In₂AgSc₃ in P3̄m1, cadmium dopant on a silver site, 1 in 6 | DFT-PBEsol | mean density of states in a window of roughly ±0.4 eV centred on EF 0.822 states/eV per atom
AlZr₄C₂Sb in P6̄m2, neutral carbon vacancy, 32-atom cell, from the pure elements | DFT-HSE06 (remark: doubtful: it includes the strain energy of another functional's geometry) | energy of formation 3.17 eV
YLaSbO₂ in I4mm | DFT-r2SCAN | a-axis length 3.941 Å | c 13.70 Å
GaMnZr₂Hf₃Sb₂ in Amm2 | DFT-r2SCAN | mean density of states in a window of roughly ±0.4 eV centred on EF 0.494 states/eV per atom | spin polarization P close to the Fermi level 9.29 % | modulus of rigidity (Hill average) 50.32 GPa | Young's modulus (Voigt–Reuss–Hill average) 130.5 GPa | highest Γ-point phonon frequency of the simulation cell 273.4 cm⁻¹ | largest single-site spin moment (m_max) 4.207 μB
Bi3AsS3 in P21/m, neutral Bi vacancy (next to 1 As and 6 S), 28-atom cell, from the pure elements | vdW-DF3-opt2 (remark: doubtful: it includes the strain energy of another functional's geometry) | energy of formation 4.00 eV
Bi2SbTe in R-3m, (10-10) surface, 8.0 Å film | SOGGA | vacuum work function 4.26 eV
CdHg3Se2Te2 in R3m, (11-20) surface, 8.9 Å film | HSE12 | ionization energy 5.80 eV
PdPtFe₃Mn in Pmm2, (110) surface, 4.3 Å film | DFT-PBEsol | vacuum work function 4.80 eV
MnHf₃Sc₃TeSe in P6̄ | DFT-HSE06 (remark: doubtful: it includes the strain energy of another functional's geometry) | E_f -0.53 eV atom⁻¹
Ti4SiC2As in P-6m2, (11-20) surface, 6.2 Å film | DFT (LDA) (remark: doubtful: it includes the strain energy of another functional's geometry) | E_surf 2.60 J/m²
Ga₆CuPd₅ in Cmmm, (010) surface, 19.5 Å film | SOGGA (remark: doubtful: it includes the strain energy of another functional's geometry) | E_surf 1.14 J/m²
Mn₂LiNaCl₆ in R3 | DFT (LDA) | B0 39 GPa